Ga-Zn-O in the amorphous phase (Ga:Zn at. ratio 1:1), Zn atom (bonded to 4 O; 3.61 Å from the defect) at an O vacancy (charge +2; the missing O was bonded to 3 Ga; nearest metals Ga at 1.8 Å, Ga at 1.8 Å, Ga at 2.3 Å, Zn at 3.3 Å and Zn at 3.4 Å) by HSE06 on r2SCAN geometries (remark: such values missed their lab check; a learned potential made the glass; includes a lasting rearrangement of the glass; the sign means little, as η is near 1) -> ⁶⁷Zn quadrupole coupling constant (C_Q) 21.7 MHz
Ga-Zn-O in the amorphous phase (Ga:Zn at. ratio 1:5), Zn atom (bonded to 4 O at 1.94 to 2.13 Å) (the higher in coupling of 2 such), defect-free, melt-quenched sample 3 by r2SCAN with semicore states (remark: such values missed their lab check; a learned potential made the glass) -> ⁶⁷Zn quadrupole coupling constant (C_Q) 40.9 MHz
amorphous Ga-Zn oxide (Ga:Zn = 1:2), Zn atom (bonded to 4 O; 2.99 Å from the defect) at an O vacancy holding two H (charge 0; as two H on metals; the missing O was bonded to 1 Ga and 3 Zn; nearest metals Ga at 1.8 Å, Zn at 2.1 Å, Zn at 2.2 Å, Zn at 3.1 Å and Zn at 3.2 Å) by LAK on r2SCAN geometries (remark: such values missed their lab check; a learned potential made the glass; includes a lasting rearrangement of the glass) -> ⁶⁷Zn quadrupole coupling constant (C_Q) 28.7 MHz
amorphous InGaZnO4 (cooled at 3 K/ps), Zn atom (bonded to 4 O; 2.15 Å from the defect) at an O vacancy (charge +2; the missing O was bonded to 2 In and 2 Zn; nearest metals Zn at 2.1 Å, In at 2.2 Å, In at 2.3 Å, Zn at 2.5 Å and Ga at 2.7 Å) by DFT-r2SCAN (remark: such values missed their lab check; a learned potential made the glass; includes a lasting rearrangement of the glass) -> ⁶⁷Zn quadrupole coupling constant (C_Q) 19.6 MHz, quadrupolar asymmetry parameter η_Q 0.40